BaFe<sub>6</sub>Co<sub>6</sub>B<sub>6</sub> [R-3m, no. 166] was studied in r2SCAN meta-GGA, where its enthalpy of formation equals -0.13 eV/atom.

weberite-type Y<sub>3</sub>TaO<sub>7</sub> [C222<sub>1</sub>, no. 20] was studied in HSE06 hybrid DFT, where its calculated smallest direct gap equals 5.45 eV, its calculated band gap with SOC equals 5.18 eV, its crystal density equals 6.37 g/cc and its signed distance to the hull of all other phases (positive above) equals -11 meV atom⁻¹.